{"compound": "reaction MoCp(NO)* → Mo(Cp)* + NO* on Mo(110)", "method": "harmonic transition-state theory on optB88-vdW//rev-vdW-DF2", "remark": "the same calculation in rev-vdW-DF2 missed its lab check on barriers; only an estimate, as no saddle converged", "log10(kf/s⁻¹) at 200 °C": 3.4, "log10(kf/s⁻¹) at 300 °C": 5.1, "log10(kf/s⁻¹) at 400 °C": 6.4, "common logarithm of the rate constant of the back reaction in s⁻¹ per site, at 300 °C and unit coverages": 6.9}
{"compound": "cyclo[C(CH2CH3)CH2CH2CH2CHCH]* + * → cyclo[C(CH2CH3)CH2CH2CHCHCH]* + H* over Ru(10-11)", "method": "harmonic transition-state theory on r2SCAN+rVV10//rev-vdW-DF2", "remark": "the same calculation in rev-vdW-DF2 missed its lab check on barriers", "log10(kf/s⁻¹) at 200 °C": 12.9, "log10(kf/s⁻¹) at 300 °C": 12.9, "log10(kf/s⁻¹) at 400 °C": 13.0, "common logarithm of the rate constant of the back reaction in s⁻¹ per site, at 300 °C and unit coverages": 6.3}